PBE0 gives B on Al's site next to C on N's site in wurtzite AlN [P63mc] an E_b (B_{Al} (q = +1) + C_{N} (q = +1) ⇌ (B_{Al}–C_{N}) (q = +2), energy cost of separating the pair) of 1.80 eV, an E_b (B_{Al} (q = 0) + C_{N} (q = 0) ⇌ (B_{Al}–C_{N}) (q = 0), energy cost of separating the pair) of 0.79 eV and an E_b (B_{Al} (q = 0) + C_{N} (q = -1) ⇌ (B_{Al}–C_{N}) (q = -1), energy cost of separating the pair) of 0.47 eV.